{"compound": "ScMoN2", "space_group": "Pmm2", "method": "DFT-r2SCAN", "average DOS within approximately ±0.2 eV of the Fermi level [states/eV per atom]": 0.662, "mean Fermi velocity ⟨vF⟩ [10⁵ m/s]": 2.206}
{"compound": "RuRh₃Al₄", "space_group": "P4/mmm, no. 123", "method": "DFT-r2SCAN", "average DOS within approximately ±0.2 eV of the Fermi level [states/eV per atom]": 0.174}
{"compound": "Mo₄NiGaC₂", "space_group": "P6̄m2, no. 187", "system": "with the lattice vectors of V₄NiGaC₂", "method": "DFT (LDA)", "average DOS within approximately ±0.2 eV of the Fermi level [states/eV per atom]": 0.846}
{"compound": "CoNi₃SiGe", "space_group": "P6̄m2, no. 187", "method": "vdW-DF-C09", "average DOS within approximately ±0.2 eV of the Fermi level [states/eV per atom]": 0.647}
{"compound": "Y₄Ni₄Ga", "space_group": "C2/m, no. 12", "method": "r2SCAN+rVV10", "average DOS within approximately ±0.2 eV of the Fermi level [states/eV per atom]": 0.747}
{"compound": "UAsSe", "space_group": "P4/nmm, no. 129", "method": "rVV10", "average DOS within approximately ±0.2 eV of the Fermi level [states/eV per atom]": 1.421, "spin polarization around the Fermi energy [%]": 85.46, "maximum site-projected spin moment [μ_B]": 2.269, "expt.": "ordered moment 1.36 μB (for U, neutron diffraction)"}
{"compound": "Ca₂Au₄GaGe₃", "space_group": "P4̄m2, no. 115", "system": "under an applied pressure of 2 GPa", "method": "AM05", "remark": "doubtful: the average over energy may be far from the value at the Fermi level itself, and can even change the other way", "average DOS within approximately ±0.2 eV of the Fermi level [states/eV per atom]": 0.383}
{"compound": "TaCo₄Ga₃", "space_group": "I4/mmm, no. 139", "method": "mBEEF", "average DOS within approximately ±0.2 eV of the Fermi level [states/eV per atom]": 0.285, "spin polarization around the Fermi energy [%]": 7.79, "maximum site-projected spin moment [μ_B]": 0.819}
{"compound": "TaPtS₄", "space_group": "P2/m, no. 10", "system": "under an applied pressure of 2 GPa", "method": "v2-sregTM", "average DOS within approximately ±0.2 eV of the Fermi level [states/eV per atom]": 0.548}
{"compound": "1T-TaS₂", "method": "r2SCAN+D3(BJ)", "average DOS within approximately ±0.2 eV of the Fermi level [states/eV per atom]": 0.504, "mean Fermi velocity ⟨vF⟩ [10⁵ m/s]": 5.331, "Voigt–Reuss–Hill shear modulus [GPa]": 35.10, "isotropic Young's modulus in the Voigt–Reuss–Hill (VRH) scheme [GPa]": 85.39, "elastic constant C11 [GPa]": 181.7, "elastic constant C12 [GPa]": 39.46}
{"compound": "AgCu₂Cl₄", "space_group": "P4̄2m, no. 111", "system": "under an applied pressure of 1 GPa", "method": "PBEsol+D3(BJ)", "average DOS within approximately ±0.2 eV of the Fermi level [states/eV per atom]": 1.046}
{"compound": "Co3Sb", "space_group": "Pm-3m", "method": "revTPSS", "average DOS within approximately ±0.2 eV of the Fermi level [states/eV per atom]": 0.876, "mean Fermi velocity ⟨vF⟩ [10⁵ m/s]": 1.520}
{"compound": "ScNbZn4", "space_group": "F-43m", "method": "TASK", "average DOS within approximately ±0.2 eV of the Fermi level [states/eV per atom]": 1.375}
{"compound": "Mg4RuAg3", "space_group": "P4/mmm", "method": "DFT-r2SCAN", "average DOS within approximately ±0.2 eV of the Fermi level [states/eV per atom]": 0.536, "Voigt–Reuss–Hill shear modulus [GPa]": 36.64, "isotropic Young's modulus in the Voigt–Reuss–Hill (VRH) scheme [GPa]": 95.58, "elastic constant C11 [GPa]": 104.9, "elastic constant C12 [GPa]": 75.73, "elastic constant C13 [GPa]": 66.57}
{"compound": "V₄CuAgGa₂", "space_group": "Pm, no. 6", "method": "AM05", "average DOS within approximately ±0.2 eV of the Fermi level [states/eV per atom]": 0.682}
{"compound": "Hf₃ScBi₂", "space_group": "P4̄m2, no. 115", "method": "GAM", "average DOS within approximately ±0.2 eV of the Fermi level [states/eV per atom]": 1.023}